Computed values

crystal & space group & case & functional & remark & result \\
\hline
monoclinic ZrO2 & P21/c & Y on Zr's site, charge 0, spin 1/2, about C1 symmetry, nucleus: Zr with 7 O at 2.06 to 2.19 Å, 2.19 Å from the atom with the most spin & PBEsol on HSE06 geometries & a lower, rearranged state exists & quadrupole coupling eQVzz/h of ⁹¹Zr -21.9 MHz; net spin on the atom (in its Voronoi cell) -0.012 electrons \\
the gas-phase dissociative electron attachment e⁻ + NiCl2(OMe2) → NiCl(OMe2)⁻ (as loosely held pieces) + Cl & - & - & CCSD(T)//ωB97X-D3(BJ) & not checked against measurements; a ground state's spin is unsure; an electronic state is unsure & thermochemical threshold energy at 0 K 3.25 eV \\
an O vacancy with added F near the interface of SiO2 on the polar faces of 4H-SiC (model 3) & - & 0.8 Å into the amorphous SiO2 from interface 1, the Si face, (0001), of 4H-SiC against SiO2 & hybrid DFT (HSE06) & one site in one model; the passivant doesn't stay bonded at the defect & net spin moment (charge state 0) 1 μB; length of the F atom's shortest bond, to Si (charge state 0) 1.602 Å; intrinsic atomic orbital (IAO) charge of the F atom (charge state 0) -0.52 e; largest Hirshfeld spin of one atom, on C (charge state 0) 0.63 μB \\
third transition state in the aqueous cleavage of the Si-O bond of SiF-O at a corner of the prism Si6O9, on the edge between its two triangles, whose other corners bear H (a cluster model of SiO2) by F⁻ & - & 3 further explicit waters, etchant at 1 mol/L, associative path; at this point: Si-O breaks and 3 H transfers & ωB97M-V/SMD//B3LYP-D4 & - & Si-O Wiberg bond order (bond to the leaving group) 0.39; intrinsic atomic orbital charge on the central Si 1.88 e; intrinsic atomic orbital charge on the leaving O -0.93 e \\
HCO on the (0001) surface of ruthenium precovered with 5.9 chlorine atoms per nm² & - & supercell area of 1.02 nm² & r²SCAN+rVV10//rev-vdW-DF2 & the same calculation in rev-vdW-DF2 missed its lab check on clean surfaces & formation energy (against CH4(g), H2O(g) and H2(g)) 1.51 eV \\
theta-alumina & - & ($\mathrm{H_{i}}$ + $\mathrm{H_{i}}$) complex, charge +1, spin 1/2, about C1 symmetry, nucleus: O with 1 H at 1.55 Å and 3 Al at 1.78 to 1.93 Å, 1.55 Å from the atom with the most spin & hybrid DFT (HSE06) & this charge is never the stable one & principal ¹⁷O hyperfine value (smallest in size) -98.6 MHz; principal ¹⁷O hyperfine value (middle in size) -98.9 MHz; principal ¹⁷O hyperfine value (largest in size) -188 MHz; core-polarization part of the isotropic ¹⁷O hyperfine coupling 23.5 MHz \\
8-formula-unit CaTiO$_{3}$ perovskite supercell with 6 Sr substituted for Ca and 6 Hf for Ti & - & single quasirandom supercell with P1 symmetry at zero stress, pseudocubic axes a, b, c from shortest to longest & r²SCAN+rVV10 & not checked against measurements & lattice constant a 4.001 Å; lattice constant b 4.007 Å; lattice constant c 4.036 Å; volume per formula unit 64.71 Å³ \\
protonolysis reaction InHF$_{2}$(g) + H$_{2}$(g) → InH$_{2}$F(g) + HF(g) & - & - & transition-state theory with Eckart tunneling on ωB97M-V//ωB97X-D3(BJ) & this method missed its lab check on rates & log10 of the rate constant in cm³ molecule⁻¹ s⁻¹ (100 °C, high-pressure limit) -22.6; log10 of the rate constant in cm³ molecule⁻¹ s⁻¹ (200 °C, high-pressure limit) -20.3; log10 of the rate constant in cm³ molecule⁻¹ s⁻¹ (300 °C, high-pressure limit) -18.8; log10 of the rate constant in cm³ molecule⁻¹ s⁻¹ (400 °C, high-pressure limit) -17.7 \\
low quartz (silica) & - & ($\mathrm{Al_{Si}}$ + $\mathrm{S_{O}}$) complex, charge +2, spin 1/2, about C1 symmetry, nucleus: Al with 4 O at 1.66 to 1.92 Å and 1 Si at 2.62 Å, part of the defect, 3.57 Å from the atom with the most spin & r²SCAN on HSE06 geometries & - & net spin on the atom (in its Voronoi cell) 0.001 electrons \\
MgO & Fm-3m & Ag on Mg's site, charge +2, spin 1/2, about D4h symmetry, nucleus: O with 1 Ag at 2.02 Å and 5 Mg at 2.15 to 2.27 Å, 2.02 Å from the atom with the most spin, mean of 4 alike & hybrid DFT (HSE06) & - & net p spin on the atom (in its PAW sphere) 0.033 electrons \\
2×1 reconstruction of the clean Ge(001) surface & - & reaction H2Se(g) → SeH* + H* (dissociative adsorption) at the two atoms of one dimer (bare Ge and bare Ge), 2.56 nm² supercell & r²SCAN+rVV10 & this method missed its lab check on barriers & activation barrier (from the adsorbed state) 0.19 eV; transition-state energy (relative to the separated reactants) -0.68 eV; reverse barrier 1.27 eV \\
Al(C$_{2}$H$_{5}$)$_{3}$(ads) on (Al,Ir)-terminated IrAl(110) with C$_{2}$H$_{5}$(ads) already present at 3.9 nm⁻² & - & supercell area of 1.02 nm² & r²SCAN+rVV10//rev-vdW-DF2 & the same calculation in rev-vdW-DF2 missed its lab check on clean surfaces; an adsorbed state may be short-lived; it may split as it lands; a bond is so stretched that an adsorbate may be little more than its pieces & change in adsorption energy from the clean surface (positive if weaker) 1.03 eV \\
gas-phase ligand exchange Pt(CH$_{3}$)$_{2}$(cod) + SiH(CH$_{3}$)$_{3}$ → PtH(CH$_{3}$)(cod) + Si(CH$_{3}$)$_{4}$ & - & cod: 1,5-cyclooctadiene & PW6B95-D3(BJ)//ωB97X-D3(BJ) & not checked against measurements; part of the path wasn't followed, so the barrier may be higher & transition-state enthalpy at 298 K (relative to the separated reactants, singlet path, step 1 of 2) 66.5 kJ/mol \\
reaction TiF4(g) + 37/12 SiH3CH3(g) → TiSi2(s) + 1/3 SiF3CH3(g) + 3/4 SiF4(g) + 13/4 H2(g) + 11/4 CH4(g) & - & - & RPBE//rev-vdW-DF2 & this method missed its lab check, putting depositions too far uphill & electronic reaction energy -1.47 eV; reaction free energy with each gas at 1 bar (200 °C) -2.61 eV; reaction free energy with each gas at 1 bar (300 °C) -2.86 eV; reaction free energy with each gas at 1 bar (400 °C) -3.11 eV \\
amorphous Ga-Zn oxide (Ga:Zn = 2:1) & - & O atom (bonded to 2 Ga and 1 Zn at 1.84 to 1.95 Å), defect-free, quenched sample 3 & r²SCAN with semicore states & such values missed their lab check; a learned potential made the glass & quadrupole coupling C_Q of ¹⁷O 5.15 MHz \\
In-Zn-O in the amorphous phase (In:Zn at. ratio 1:3) & - & Zn atom (bonded to 4 O; 2.49 Å from the defect) at interstitial H (charge +1; as a hydroxyl; nearest metals Zn at 2.4 Å, Zn at 2.4 Å, Zn at 2.5 Å, Zn at 2.5 Å and In at 3.0 Å) & DFT (r2SCAN) & not checked against measurements; a learned potential made the glass; includes a lasting rearrangement of the glass; without the cell's charged background, about 0.2 eV higher per unit of positive charge; with the core hole its sign may differ & initial-state Zn 1s binding-energy shift (relative to its element's mean in the defect-free film) -0.26 eV; initial-state Zn 1s binding-energy shift (relative to the same atom without the defect) 0.12 eV \\
reaction SiC(CH3)(NCH3)2* → Me-amd* + Si* on Ni/Si-terminated NiSi(010) (axes b < a < c) & - & Me-amd: N,N'-dimethylacetamidinate & optB88-vdW//rev-vdW-DF2 & the same calculation in rev-vdW-DF2 missed its lab check; the surface itself rearranges; a pose that displaces a surface atom is lower & activation barrier from the adsorbed reactant 0.27 eV \\
2×1-reconstructed Si(001) with all other surface sites terminated by Cl & - & reaction SnCl2(g) → SnCl2* (addition to dangling bonds; the Sn atom bridges the two sites) at the two atoms of one dimer (bare Ge and bare Ge), cell area 2.36 nm² & r²SCAN+rVV10 & one of the step's bonds has already formed & zero-point correction to the adsorption energy before reaction 0.03 eV \\
Ga-Zn-O in the amorphous phase (Ga:Zn at. ratio 1:1) & - & O atom (bonded to 2 Ga and 1 Zn; 3.14 Å from the defect) at an O vacancy holding one H (charge -1; as H on metal; the missing O was bonded to 2 Ga and 1 Zn; nearest metals Ga at 1.2 Å, Ga at 1.8 Å, Zn at 2.1 Å, Ga at 3.4 Å and Ga at 3.7 Å) & DFT (r2SCAN) & not checked against measurements; a learned potential made the glass; metals trap two of the electrons; without the cell's charged background, about 0.2 eV higher per unit of positive charge; with the core hole its sign may differ & initial-state O 1s binding-energy shift (relative to its element's mean in the defect-free film) 0.28 eV; initial-state O 1s binding-energy shift (relative to the same atom without the defect) 0.20 eV \\
In-Zn-O in the amorphous phase (In:Zn at. ratio 1:2) & - & O atom (bonded to 2 In and 1 Zn; to 3 In and 1 Zn without the defect; 3.00 Å from the defect) at an O vacancy holding one H (charge +1; as H on metal; the missing O was bonded to 1 In and 3 Zn; nearest metals Zn at 1.9 Å, Zn at 1.9 Å, In at 2.4 Å, Zn at 2.8 Å and In at 3.0 Å) & DFT (r2SCAN) & such values missed their lab check; a learned potential made the glass; includes a lasting rearrangement of the glass & quadrupole coupling C_Q of ¹⁷O -3.56 MHz; field-gradient asymmetry η 0.51 \\
Ti (titanium) & P6$_{3}$/mmc & densely packed steps that alternate between A and B on the (0001) facet, vicinal (0 1 $\bar{1}$ 11), 13.8 Å terraces, step height 1 ML, no reconstruction, avg. of 2 alternating steps, avg. over Ti sites with CN = 9 for r$_{cut}$ = 3.41 Å & DFT-PBEsol & - & outward displacement from the bulk site (normal to the vicinal surface) -0.06 Å; mean change in its bond lengths from the bulk -0.6 %; centre of its occupied d states (relative to the Fermi level) -1.10 eV \\
clean silicon (111) surface with a 2×2 array of adatoms & - & reaction PH2C(CH3)3(g) → PHC(CH3)3* + H* (dissociative adsorption; PHC(CH3)3 goes to the Si rest atom and H to the Si adatom) at an adatom and the nearest rest atom (bare Si and bare Si), 1.54 nm² supercell & rev-vdW-DF2//r²SCAN+rVV10 & not checked against measurements & reaction energy (from the separated reactants to the product) -1.89 eV \\
a-In–Ga–Zn–O with cation ratio In:Ga:Zn = 2:1:2 & - & In atom (bonded to 5 O and 1 H; to 6 O without the defect; 2.04 Å from the defect) at an O vacancy holding one H (charge -1; as H on metal; the missing O was bonded to 3 In and 1 Zn; nearest metals In at 1.8 Å, In at 2.2 Å, Zn at 2.2 Å, In at 2.3 Å and Zn at 3.7 Å) & DFT (r2SCAN) & such values missed their lab check, which had only other elements; a learned potential made the glass; it may ionize in a larger cell; metals trap two of the electrons, and in HSE06 such forms are almost never as stable as charge +1 & quadrupole coupling C_Q of ¹¹⁵In 103 MHz; field-gradient asymmetry η 0.60 \\
ZnO (zinc oxide) & - & ($\mathrm{Ag_{Zn}}$ + $\mathrm{Mg_{Zn}}$) complex, charge 0, spin 1/2, about C1 symmetry, nucleus: O with 3 Zn at 1.95 to 1.96 Å and 1 Ag at 2.23 Å, 2.23 Å from the atom with the most spin & hybrid DFT (HSE06) & - & net p spin on the atom (in its PAW sphere) 0.115 electrons \\
clean Co(0001) surface & - & O atom (in C11H10Co2O5; bonded to C; O-C 1.14 Å) of the adsorbed product of the step CCTBA → CO* + C11H10Co2O5* (CCTBA dissociates at its Co-C bond), surface coverage 1.19 nm⁻² & PBEsol ΔSCF on r²SCAN+rVV10 geometries & its lab check passed, but had no case like this; the product may have lower forms; a charge-transfer final state, so the main line may lie higher & core-level O 1s binding energy (from the Fermi level, calibrated to one measured line) 532.64 eV \\
CoSi (cobalt monosilicide) & P2$_{1}$3 & $\mathrm{I_{i}}$ diffusion, host Si pushed off its site and replaced by I in the relaxed initial state & r²SCAN + harmonic transition-state theory & not checked against measurements; the small cell strains the interstitial, raising its energy; the small cell strains the saddle, raising its energy; one saddle of the network is mostly a move of host atoms, with an assumed prefactor; most of the impurity would be trapped at vacancies, so a measured diffusivity would be lower & log10 of the diffusivity in m²/s (100 °C) -44.2; log10 of the diffusivity in m²/s (400 °C) -28.1; log10 of the diffusivity in m²/s (800 °C) -20.6; activation energy of diffusion (Arrhenius slope at 400 °C) 2.68 eV; log10 of the diffusion prefactor D0 in m²/s (400 °C) -8.0 \\
transition state of the gas-phase reaction HfCpCl3 + cyclo[OSiH2OSiH2OSiH2] → Hf(OSiH2OSiH2OSiH2(cyclo[CHCHCHCHCH]))Cl3 & - & singlet path; second reactant: a molecular model of a siloxane ring of three Si; surface modeled: silica & ωB97X-D3(BJ) & another of the model's groups binds in the highest saddle, which may lie too low & Hf-Si distance (additional bond between the two reactants) 2.93 Å; Hf-Si Mayer bond order (additional bond between the two reactants) 0.21; Hf-H distance (additional bond between the two reactants) 2.22 Å; Hf-H Mayer bond order (additional bond between the two reactants) 0.22 \\
the reaction Al(acac)* → Al* + acac* on Al-terminated Ni2Al3(10-11) & - & acac: acetylacetonate & r²SCAN+rVV10//rev-vdW-DF2 & this method puts whole depositions too far uphill & reaction energy (each species adsorbed separately) -0.50 eV \\
reaction SiH3CH3* → CH3* + SiH3* on Si-terminated PtSi(011) (axes b < a < c) precovered with 3.8 CH2CHCH2 per nm² & - & supercell area of 1.58 nm² & rev-vdW-DF2 & the barrier may be too high, as the path starts above the reactants' lowest state & C-Si distance in the transition state (breaking bond) 2.19 Å; magnitude of the transition state's imaginary frequency (rigid slab) 447 cm-1; net Bader charge on the adsorbate in the transition state -0.11 e; zero-point correction to the forward barrier -0.04 eV \\
reaction Ir(hfac)(CO)2* → Ir(CO)2* + hfac* on Ir(111) precovered with 5.6 CO per nm² & - & 1.61 nm² cell, hfac: hexafluoroacetylacetonate & rev-vdW-DF2 & this method missed its lab check on clean surfaces' barriers; DFT didn't follow the whole path; the clean surface's value is doubtful & energy of the transition state less that on the clean surface, both relative to the gas 1.11 eV \\
amorphous Ga$_{2}$O$_{3}$ (a-Ga$_{2}$O$_{3}$) & - & O atom (bonded to 3 Ga; 2.53 Å from the defect) at interstitial H (charge -1; as H on metal; nearest metals Ga at 1.6 Å, Ga at 1.8 Å, Ga at 2.8 Å, Ga at 2.8 Å and Ga at 3.0 Å) & HSE06 on r²SCAN geometries & such values missed their lab check; a learned potential made the glass; usually not the lowest form at this charge; includes a lasting rearrangement of the glass & quadrupole coupling C_Q of ¹⁷O 4.21 MHz \\
a-In–Ga–Zn–O with cation ratio In:Ga:Zn = 2:3:1 & - & In atom (bonded to 6 O at 2.09 to 2.49 Å), melt-quench model no. 7, without defects & r²SCAN with semicore states & such values missed their lab check, which had only other elements; a learned potential made the glass & quadrupole coupling C_Q of ¹¹⁵In 264 MHz \\